With spin-polarized r2SCAN+rVV10 on geometries relaxed without spin, we obtain for a wurtzite Al<sub>0.67</sub>Sc<sub>0.33</sub>N(0001) capacitor with short-circuited Pt(111) electrodes (8 cation planes thick, ordered alloy with zigzag chains of the rarer cation, fcc Pt strained to fit the film, abrupt single-domain model, polarized from bottom to top, with one added H atom in the layer of cation plane 6 from the bottom, one per 55 Å², neutral cell) (remark: not checked against measurements) an added-H formation energy with H<sub>2</sub> at 0 K as reference, no corrections of 0.40 eV. Calculations on the band of the antisymmetric deformation of CH3 bonded to N (4 modes per cell) at the reacting site after the step SiMe3(NMe2) → SiMe3* + NMe2* on clean Al(111) surface (cell area 1.1 nm²) with PBEsol (remark: not checked against measurements; the product may have lower forms) yield an IR intensity per cell from the dynamic dipole normal to the surface of 3.3 km/mol. With LAK on r2SCAN geometries, we obtain for GaAs (F-43m) with Sn on 3.12% of the As sites (6.9×10²⁰ cm⁻³) (periodic array of neutral dopants, at the undoped r2SCAN lattice, no spin-orbit coupling) (remark: not checked against measurements) a Fermi energy measured down from the top of the valence band in the dopant-free host with as many holes and a uniform neutralizing background of 0.221 eV. Calculations on B on Al's site next to Ge on Al's site in wurtzite AlN (P63mc) (charge -1, atom: N with 1 B at 1.39 Å and 2 Al at 1.84 to 1.85 Å, 1.4 Å from the defect) with PBEsol ΔSCF on r2SCAN geometries (remark: such values missed their lab check) yield a N 1s core-level shift relative to the perfect crystal of -1.49 eV. With PBEsol, we obtain for the band of the Hf-O stretch of OH bonded to Hf (mixed with the bend of OH bonded to Hf; the lower in wavenumber of 2 such; one mode per cell) at the reacting site before the step Hf-O-H* + SiMe3(NMe2) → Hf-O-SiMe3* + HNMe2 (earlier: HfCl4 binds at O-H and loses Cl as HCl, then H2O replaces the grafted group's Cl with OH, releasing HCl (three times)) on hydroxylated α-cristobalite SiO<sub>2</sub>(101) (single silanols, 4.9 OH/nm²) (cell area 1.6 nm²) a d<sub>avg</sub> of the bonds involved in the stretching mode of 1.993 Å. Calculations on a pair made of a Ge atom occupying a Ga lattice site and a Sc atom occupying a Ga lattice site in wurtzite GaN (P6<sub>3</sub>mc) (charge +1, atom: Sc with 4 N at 2.05 to 2.10 Å, part of the defect) with PBEsol ΔSCF on r2SCAN geometries (remark: such values missed their lab check, which had only other elements) yield a Sc 2p core-level binding energy shift relative to substitutional Sc on the Ga site in charge state 0 of 0.49 eV. Calculations on F on O's site next to Ti on Hf's site in HfO2 (Pca21) (charge +2, spin 1/2, on the O site with 3 Hf at a mean 2.10 Å, about C1 symmetry, nucleus: O with 1 Ti at 1.88 Å and 2 Hf at 2.26 to 2.51 Å, 2.23 Å from the atom with the most spin) with PBEsol on HSE06 geometries (remark: the electron may be partly the host's own) yield a Fermi contact hyperfine coupling a<sub>iso</sub> of ¹⁷O of -31.0 MHz, a ¹⁷O anisotropic hfi parameter (A∥ − a)/2 of -56.0 MHz, a ¹⁷O nuclear quadrupole coupling e²Qq/h of -4.93 MHz and an integrated spin magnetization in the atom's Voronoi volume of 0.367 electrons. With r2SCAN on HSE06 geometries, we obtain for a Ru atom occupying a Zr lattice site in m-ZrO<sub>2</sub> (charge 0, spin 1, about C1 symmetry, nucleus: Ru with 6 O at 1.89 to 2.17 Å, part of the defect and with the most spin) an integrated spin magnetization in the atom's Voronoi volume of 1.525 electrons. With HSE06 on r2SCAN+rVV10 geometries, we obtain for wurtzite ZnO with Al on 8.33% of the cation sites and compensating vacancies on 4.17% of the cation sites (stress-free, one quasi-random Zn42Al4O48 cell) (remark: this method missed its lab check) a calculated band gap E<sub>g</sub> (counting any defect levels) of 2.48 eV. With HSE06 (partly with r2SCAN force constants) + T-matrix and Boltzmann transport, we obtain for Ni on a lattice site in diamond (C) (1×10²⁰ cm⁻³ of defects in the +2 charge state, neglecting phonon-carrier scattering) (remark: the same calculation in r2SCAN missed its lab check on dopants that give free carriers; from a small supercell, whose images affect the defect strongly) a lattice thermal conductivity suppression (1 − κ<sub>L</sub>/κ<sub>L</sub>,0) at 300 K of 75 % and an additional thermal resistivity at 300 K of 1.1 m K/kW. Calculations on Co_Al at the Σ3 (112)[1-10] STGB in CsCl-type IrAl (solute swapped for an Al atom 1.3 Å from the plane of the boundary, one per 0.88 nm² of boundary area) with r²SCAN (remark: not checked against measurements) yield a bulk-to-segregation-site energy difference for the solute, substitutional in bulk IrAl as reference (negative = exothermic segregation) of -0.12 eV. Calculations on a pair made of a Mg atom occupying a B lattice site and a H interstitial defect in cubic BN (F-43m) (Cs geometry, charge q = -2) with r²SCAN yield a H–B bond length at the defect of 1.159 Å and a net μ<sub>spin</sub> of 0 μ_B.